LDA predicts that Nb4C3N2 (C2/m) (remark: doubtful: it includes the strain energy of another functional's geometry) has an enthalpy of mixing ΔH_mix from the I4/m end members Nb4N5 and Nb4C5 of 15.65 meV per atom.